Calculated properties

a collision-limit estimate on ωB97M-V//PBE0-D3(BJ) run on gas-phase reaction MgCl(NMe2) → MgCl + NMe2 (remark: not checked against measurements) finished: log10 of an upper bound on the high-pressure rate constant in s⁻¹ (200 °C) = -12.7, log10 of an upper bound on the high-pressure rate constant in s⁻¹ (300 °C) = -7.3, log10 of an upper bound on the high-pressure rate constant in s⁻¹ (400 °C) = -3.5
a collision-limit estimate on r2SCAN-D4//PBE0-D3(BJ) run on gas-phase reaction InH3(C2H4) → InH3 + C2H4 (remark: not checked against measurements) finished: log10 of an upper bound on the high-pressure rate constant in s⁻¹ (200 °C) = 11.6, log10 of an upper bound on the high-pressure rate constant in s⁻¹ (300 °C) = 12.2, log10 of an upper bound on the high-pressure rate constant in s⁻¹ (400 °C) = 12.7
a collision-limit estimate on ωB97M-V//PBE0-D3(BJ) run on the gas-phase reaction SnPhCl3 → SnCl3 + Ph (remark: not checked against measurements) finished: log10 of an upper bound on the high-pressure rate constant in s⁻¹ (200 °C) = -16.2, log10 of an upper bound on the high-pressure rate constant in s⁻¹ (300 °C) = -10.0, log10 of an upper bound on the high-pressure rate constant in s⁻¹ (400 °C) = -5.6
a collision-limit estimate on r2SCAN-D4//PBE0-D3(BJ) run on gas-phase reaction CHCl3 → CCl3 + H (remark: not checked against measurements) finished: log10 of an upper bound on the high-pressure rate constant in s⁻¹ (200 °C) = -23.2, log10 of an upper bound on the high-pressure rate constant in s⁻¹ (300 °C) = -16.2, log10 of an upper bound on the high-pressure rate constant in s⁻¹ (400 °C) = -11.2
a collision-limit estimate on ωB97M-V//PBE0-D3(BJ) run on gas-phase reaction WO2Br2 → WOBr2 + O (remark: not checked against measurements; unsure, as CCSD(T) disagrees; a ground state's spin is unsure) finished: log10 of an upper bound on the high-pressure rate constant in s⁻¹ (200 °C) = -53.5, log10 of an upper bound on the high-pressure rate constant in s⁻¹ (300 °C) = -41.1, log10 of an upper bound on the high-pressure rate constant in s⁻¹ (400 °C) = -32.3
a collision-limit estimate on CCSD(T)//PBE0-D3(BJ) run on gas-phase reaction GeH3(vinyl) → GeH3 + vinyl (remark: not checked against measurements) finished: log10 of an upper bound on the high-pressure rate constant in s⁻¹ (200 °C) = -21.1, log10 of an upper bound on the high-pressure rate constant in s⁻¹ (300 °C) = -14.2, log10 of an upper bound on the high-pressure rate constant in s⁻¹ (400 °C) = -9.4
a collision-limit estimate on ωB97M(2)//PBE0-D3(BJ) run on gas-phase reaction HfF4(NMe3) → HfF4 + NMe3 (remark: not checked against measurements) finished: log10 of an upper bound on the high-pressure rate constant in s⁻¹ (200 °C) = 4.9, log10 of an upper bound on the high-pressure rate constant in s⁻¹ (300 °C) = 7.2, log10 of an upper bound on the high-pressure rate constant in s⁻¹ (400 °C) = 8.8
a collision-limit estimate on ωB97M-V//PBE0-D3(BJ) run on gas-phase reaction TaCl4(StBu) → TaCl4 + StBu (remark: not checked against measurements) finished: log10 of an upper bound on the high-pressure rate constant in s⁻¹ (200 °C) = -7.5, log10 of an upper bound on the high-pressure rate constant in s⁻¹ (300 °C) = -2.7, log10 of an upper bound on the high-pressure rate constant in s⁻¹ (400 °C) = 0.6
a collision-limit estimate on ωB97M(2)//PBE0-D3(BJ) run on gas-phase reaction SnH3 → SnH2 + H (remark: not checked against measurements) finished: log10 of an upper bound on the high-pressure rate constant in s⁻¹ (200 °C) = -6.5, log10 of an upper bound on the high-pressure rate constant in s⁻¹ (300 °C) = -2.6, log10 of an upper bound on the high-pressure rate constant in s⁻¹ (400 °C) = 0.2
a collision-limit estimate on ωB97M-V//PBE0-D3(BJ) run on gas-phase reaction PH2(NCO) → PH2 + NCO (remark: not checked against measurements) finished: log10 of an upper bound on the high-pressure rate constant in s⁻¹ (200 °C) = -21.0, log10 of an upper bound on the high-pressure rate constant in s⁻¹ (300 °C) = -14.2, log10 of an upper bound on the high-pressure rate constant in s⁻¹ (400 °C) = -9.5
a collision-limit estimate on ωB97M(2)//PBE0-D3(BJ) run on the gas-phase reaction GeHMe3 → GeHMe2 + Me (remark: not checked against measurements) finished: log10 of an upper bound on the high-pressure rate constant in s⁻¹ (200 °C) = -18.7, log10 of an upper bound on the high-pressure rate constant in s⁻¹ (300 °C) = -12.2, log10 of an upper bound on the high-pressure rate constant in s⁻¹ (400 °C) = -7.6
a collision-limit estimate on ωB97M-V//PBE0-D3(BJ) run on gas-phase reaction GaMe3(thf) → GaMe3 + THF, thf: tetrahydrofuran (remark: not checked against measurements) finished: log10 of an upper bound on the high-pressure rate constant in s⁻¹ (200 °C) = 11.6, log10 of an upper bound on the high-pressure rate constant in s⁻¹ (300 °C) = 12.7
a collision-limit estimate on PBE0-D3(BJ) run on gas-phase reaction P(NHtBu)3 → P(NHtBu)2 + NHtBu (remark: not checked against measurements) finished: log10 of an upper bound on the high-pressure rate constant in s⁻¹ (200 °C) = -11.4, log10 of an upper bound on the high-pressure rate constant in s⁻¹ (300 °C) = -5.6, log10 of an upper bound on the high-pressure rate constant in s⁻¹ (400 °C) = -1.5
a collision-limit estimate on ωB97M(2)//PBE0-D3(BJ) run on gas-phase reaction PH2(NiPr2) → PH2 + NiPr2 (remark: not checked against measurements) finished: log10 of an upper bound on the high-pressure rate constant in s⁻¹ (200 °C) = -11.0, log10 of an upper bound on the high-pressure rate constant in s⁻¹ (300 °C) = -5.8, log10 of an upper bound on the high-pressure rate constant in s⁻¹ (400 °C) = -2.1
a collision-limit estimate on ωB97M-V//PBE0-D3(BJ) run on gas-phase reaction Ge(CF3)4 → Ge(CF3)3 + CF3 (remark: not checked against measurements) finished: log10 of an upper bound on the high-pressure rate constant in s⁻¹ (200 °C) = -13.3, log10 of an upper bound on the high-pressure rate constant in s⁻¹ (300 °C) = -7.4, log10 of an upper bound on the high-pressure rate constant in s⁻¹ (400 °C) = -3.3
a collision-limit estimate on PBE0-D3(BJ) run on gas-phase reaction Y(dmae)3 → Y(dmae)2 + dmae, dmae: 2-dimethylaminoethoxo (remark: not checked against measurements; the functionals disagree widely) finished: log10 of an upper bound on the high-pressure rate constant in s⁻¹ (200 °C) = -34.0, log10 of an upper bound on the high-pressure rate constant in s⁻¹ (300 °C) = -24.3, log10 of an upper bound on the high-pressure rate constant in s⁻¹ (400 °C) = -17.5